When Ga7N3As4 [R3m] (at 4 GPa) is calculated with DFT (r2SCAN), the electronic DOS in a window of about ±0.4 eV centered on the Fermi energy is 0.054 states/eV per atom. We ran hybrid DFT (HSE06) on Al2In2PAs3 [Cmmm] and found that its electronic DOS in a window of about ±0.2 eV centered on the Fermi energy is 0.381 states/eV per atom. We ran DFT-PBEsol on MgLi2SiS4 [I-42m] and found that its hole effective mass (harmonic mean over directions) is 1.424 m_e, its Hill shear modulus is 18.57 GPa, its VRH-averaged elastic modulus E is 49.09 GPa, its elastic constant C11 is 68.14 GPa and its elastic constant C12 is 45.25 GPa. We ran SevenNet-l3i5 (machine-learned potential) on Au7Mn [I4/mmm] and found that its ΘD (elastic) is 109.4 K. When NiCuScGe2 [I-4m2] is calculated with DFT-PBEsol, the computed bandgap energy is 0.00 eV. We ran hybrid DFT (HSE06) on CdCu2SiSe4 [I-42m] (on the lattice of Cu2CdGeSe4) and found that its computed bandgap energy is 1.44 eV. When IrGa6TeSe [P-62c] is calculated with DFT (r2SCAN), the crystal density is 7.459 g/cc, the ⟨dNN⟩ is 2.642 Å, the unit-cell parameter a is 7.012 Å, the lattice parameter c is 8.544 Å and the mean first-shell distance at the Ga site is 3.061 Å. We ran BEEF-vdW on C12H10S2 [P2_1/c] and found that its computed bandgap energy is 2.17 eV. We ran DFT-PBEsol on Gd2BaS3 [C2/m] (on the lattice of BaGd2Se3) and found that its electronic DOS in a window of about ±0.4 eV centered on the Fermi energy is 2.016 states/eV per atom and its largest single-site spin moment (m_max) is 6.873 μ_B. We ran MACE-MPA-0 (machine-learned potential) on Ga2Sc6N [Fm-3m] and found that its Hill shear modulus is 53.60 GPa, its VRH-averaged elastic modulus E is 130.8 GPa, its elastic constant C11 is 126.8 GPa, its elastic constant C12 is 53.37 GPa, its elastic constant C44 is 69.09 GPa and its Poisson's ratio from the Hill-averaged bulk and shear moduli is 0.220. When MoRe4Ta2 [C2/m] is calculated with DFT (r2SCAN), the crystal density is 18.18 g/cc, the ⟨dNN⟩ is 2.709 Å, the unit-cell parameter a is 9.507 Å, the unit cell dimension b is 4.434 Å, the lattice parameter c is 5.238 Å and the cell angle beta (conventional cell) is 95.68 °. When Rb2GeBr4 [I4/mmm] is calculated with DFT (r2SCAN) (remark: without LO-TO splitting), the maximum zone-center phonon frequency (no LO-TO splitting) is 127 cm⁻¹.